Calculations on cubic Ba₂InNbO₆ (Fm3̄m) with HSE06 hybrid DFT yield a calculated smallest direct gap of 5.25 eV, a mass per unit volume of 6.76 g/cm3 and an E_compound − E_competing phases of -55 meV atom⁻¹.

With r2SCAN meta-GGA, we obtain for Fe(OH)2F (P1) a cell volume per atom of 8.9 A^3/atom.